According to LDA, Pb₃SSe₄Sn₂ [Cm] has an E_f of -0.48 eV per atom.
At the MS2 level, Be₂CsF₈Na₂Rb [P3] shows an E_f of -3.03 eV per atom.
According to PBEsol, AsGa₄In₂P₂Sb₃ [P1] has an E_f of -0.18 eV per atom.
According to PBEsol, CN₃Ti₄ [C2/m] has an E_f of -1.73 eV per atom.
According to LDA, Ca4SiI2Br2 [P-42m] has an E_f of -1.31 eV per atom.
At the LDA level, Ag₄Co₃Cu₈Ni [P3m1] (remark: doubtful: it includes the strain energy of another functional's geometry) shows an E_f of 0.29 eV per atom.
According to PBEsol, CNb₂O₂Se [P2₁] has an E_f of -1.15 eV per atom.
According to PBE, GeO₄Si [P2₁] has an E_f of -2.09 eV per atom.